Crystal, Space group, System, Functional, V_Cu hopping barrier E_mig for the easiest percolating pathway at the HSE06 level [eV]
AlCuGeSe4, I-4, "ion: Cu, by: vacancy, directions: 1", "a search for hops corrected in HSE06 (with a learned potential, which alone relaxed some or all structures)", 1.03